{"formula": "monoclinic AgCuSb2Se4", "sg": "C2, monoclinic", "xc": "HSE06", "computed minimum direct band gap [eV]": 0.93, "computed electronic band gap E_g with SOC included [eV]": 0.25, "computed smallest direct gap including spin–orbit coupling (SOC) [eV]": 0.81}
{"formula": "tetragonal Be4MnSe5 (beryllium manganese selenide)", "sg": "I-4, tetragonal", "xc": "HSE06", "computed minimum direct band gap [eV]": 3.70}
{"formula": "triclinic Li2AlVO4 (lithium aluminum vanadium oxide)", "sg": "P-1, triclinic", "xc": "r2SCAN+U", "computed minimum direct band gap [eV]": 1.49}
{"formula": "triclinic C12H14O10", "sg": "P-1, triclinic", "xc": "HSE06", "computed minimum direct band gap [eV]": 4.17, "computed electronic band gap E_g with SOC included [eV]": 4.17}
{"formula": "orthorhombic SrSbSe3", "sg": "P212121, orthorhombic", "xc": "HSE06", "computed minimum direct band gap [eV]": 1.02}
{"formula": "tetragonal SrCu2(BO3)2 (SCBO)", "sg": "I4/mcm, tetragonal", "xc": "HSE06", "computed minimum direct band gap [eV]": 3.99}
{"formula": "Li2YZrF8", "sg": "I-4", "xc": "HSE06", "computed minimum direct band gap [eV]": 2.73}
{"formula": "FrHBrCl", "sg": "Pm", "xc": "HSE06", "computed minimum direct band gap [eV]": 5.51, "computed electronic band gap E_g with SOC included [eV]": 5.32, "computed smallest direct gap including spin–orbit coupling (SOC) [eV]": 5.32}
{"formula": "trigonal CsNaThBr6 (cesium sodium thorium bromide)", "sg": "P-31c, trigonal", "xc": "HSE06", "computed minimum direct band gap [eV]": 5.76, "computed electronic band gap E_g with SOC included [eV]": 5.56, "computed smallest direct gap including spin–orbit coupling (SOC) [eV]": 5.63}
{"formula": "CuCrSbO6", "sg": "P42nm", "xc": "HSE06", "computed minimum direct band gap [eV]": 1.65, "computed electronic band gap E_g with SOC included [eV]": 1.55}
{"formula": "orthorhombic Tl2PdI2Br2", "sg": "Pmm2, orthorhombic", "xc": "HSE06", "computed minimum direct band gap [eV]": 1.70, "computed electronic band gap E_g with SOC included [eV]": 1.21, "computed smallest direct gap including spin–orbit coupling (SOC) [eV]": 1.51}
{"formula": "triclinic NiMn2SnO6 (nickel manganese tin oxide)", "sg": "P1, triclinic", "xc": "HSE06", "computed minimum direct band gap [eV]": 1.82, "computed electronic band gap E_g with SOC included [eV]": 1.82}